First-principles data

* bare W(110), tricarbonyl(cycloheptatriene)molybdenum adsorbed on a full inhibitor layer of aniline (bound by aniline → C6H6N* + ½ H2; 2.7 per nm²), less one molecule per cell,, 1.48 nm² cell, gas at 10 Pa: transition-state theory on optB88-vdW//r2SCAN+rVV10 (remark: not checked against measurements; with estimated vibrations) log10 θ<sub>mol</sub>,eq (fractional, non-reactive) at 250 °C -4.1